When CaNiRu [Imma] is calculated with r2SCAN meta-GGA, the imaginary part of the interband dielectric function at 3 eV is 11 and the imaginary part of the interband dielectric function at 5 eV is 6.3. We ran r2SCAN meta-GGA on EuNi2Cu3 [P6/mmm, hexagonal] and found that its imaginary part of the interband dielectric function at 3 eV is 12 and its imaginary part of the interband dielectric function at 5 eV is 4.8. When La5Ni2Te [I4/mcm, tetragonal] is calculated with r2SCAN meta-GGA, the imaginary part of the interband dielectric function at 3 eV is 9.9 and the imaginary part of the interband dielectric function at 5 eV is 7.3. We ran r2SCAN meta-GGA on Ba2PdPt3Ga4 [P-4m2, tetragonal] and found that its imaginary part of the interband dielectric function at 0.5 eV is 75, its imaginary part of the interband dielectric function at 0.75 eV is 46, its imaginary part of the interband dielectric function at 1 eV is 37, its imaginary part of the interband dielectric function at 1.25 eV is 26, its imaginary part of the interband dielectric function at 1.5 eV is 21 and its imaginary part of the interband dielectric function at 2 eV is 14. When Mg3Pd2In9 [Immm, orthorhombic] is calculated with r2SCAN meta-GGA, the imaginary part of the interband dielectric function at 0.5 eV is 95, the imaginary part of the interband dielectric function at 0.75 eV is 77, the imaginary part of the interband dielectric function at 1 eV is 69, the imaginary part of the interband dielectric function at 1.25 eV is 51, the imaginary part of the interband dielectric function at 1.5 eV is 36 and the imaginary part of the interband dielectric function at 2 eV is 25. When Ho3Ni6Ga2 [Im-3m, cubic] is calculated with r2SCAN meta-GGA, the imaginary part of the interband dielectric function at 3 eV is 10 and the imaginary part of the interband dielectric function at 5 eV is 6.5. When GeTeSe [Immm, orthorhombic] is calculated with r2SCAN+rVV10, the imaginary part of the interband dielectric function at 0.5 eV is 2.9, the imaginary part of the interband dielectric function at 0.75 eV is 2.7, the imaginary part of the interband dielectric function at 1 eV is 0.68, the imaginary part of the interband dielectric function at 1.25 eV is 0.79, the imaginary part of the interband dielectric function at 1.5 eV is 1.2 and the imaginary part of the interband dielectric function at 2 eV is 4.9. We ran r2SCAN meta-GGA on Pt6Zn5In [Immm, orthorhombic] and found that its imaginary part of the interband dielectric function at 0.5 eV is 46, its imaginary part of the interband dielectric function at 0.75 eV is 19, its imaginary part of the interband dielectric function at 1 eV is 14, its imaginary part of the interband dielectric function at 1.25 eV is 16, its imaginary part of the interband dielectric function at 1.5 eV is 14 and its imaginary part of the interband dielectric function at 2 eV is 13. When Y2Pd2Cu [C2/m, monoclinic] is calculated with r2SCAN meta-GGA, the imaginary part of the interband dielectric function at 0.5 eV is 62, the imaginary part of the interband dielectric function at 0.75 eV is 45, the imaginary part of the interband dielectric function at 1 eV is 35, the imaginary part of the interband dielectric function at 1.25 eV is 25, the imaginary part of the interband dielectric function at 1.5 eV is 19 and the imaginary part of the interband dielectric function at 2 eV is 14. When YPt3Zn2 [P6/mmm, hexagonal] is calculated with r2SCAN meta-GGA, the imaginary part of the interband dielectric function at 0.5 eV is 75, the imaginary part of the interband dielectric function at 0.75 eV is 56, the imaginary part of the interband dielectric function at 1 eV is 24, the imaginary part of the interband dielectric function at 1.25 eV is 18, the imaginary part of the interband dielectric function at 1.5 eV is 15 and the imaginary part of the interband dielectric function at 2 eV is 20. We ran r2SCAN meta-GGA on Nb14MoZn [P4/mmm, tetragonal] and found that its imaginary part of the interband dielectric function at 0.5 eV is 115, its imaginary part of the interband dielectric function at 0.75 eV is 83, its imaginary part of the interband dielectric function at 1 eV is 58, its imaginary part of the interband dielectric function at 1.25 eV is 41, its imaginary part of the interband dielectric function at 1.5 eV is 37 and its imaginary part of the interband dielectric function at 2 eV is 25. When Sr2GaTcO6 [Fm-3m, cubic] is calculated with r2SCAN meta-GGA, the imaginary part of the interband dielectric function at 0.5 eV is 1.2, the imaginary part of the interband dielectric function at 0.75 eV is 0.24, the imaginary part of the interband dielectric function at 1 eV is 0.03, the imaginary part of the interband dielectric function at 1.25 eV is 0.00, the imaginary part of the interband dielectric function at 1.5 eV is 0.00 and the imaginary part of the interband dielectric function at 2 eV is 0.03. When CrFe6Ge [Pm-3] is calculated with r2SCAN meta-GGA, the imaginary part of the interband dielectric function at 0.5 eV is 72, the imaginary part of the interband dielectric function at 0.75 eV is 55, the imaginary part of the interband dielectric function at 1 eV is 35, the imaginary part of the interband dielectric function at 1.25 eV is 30, the imaginary part of the interband dielectric function at 1.5 eV is 35 and the imaginary part of the interband dielectric function at 2 eV is 31. We ran r2SCAN meta-GGA on EuFeOSe [P4/nmm, tetragonal] and found that its imaginary part of the interband dielectric function at 0.5 eV is 7.9, its imaginary part of the interband dielectric function at 0.75 eV is 7.7, its imaginary part of the interband dielectric function at 1 eV is 3.6, its imaginary part of the interband dielectric function at 1.25 eV is 3.1, its imaginary part of the interband dielectric function at 1.5 eV is 2.3 and its imaginary part of the interband dielectric function at 2 eV is 8.3. We ran r2SCAN meta-GGA on Cu6GaSn [P-6m2, hexagonal] and found that its imaginary part of the interband dielectric function at 3 eV is 13 and its imaginary part of the interband dielectric function at 5 eV is 7.0. When La3Cu4 [Cmcm, orthorhombic] is calculated with r2SCAN meta-GGA, the imaginary part of the interband dielectric function at 3 eV is 9.3 and the imaginary part of the interband dielectric function at 5 eV is 6.0.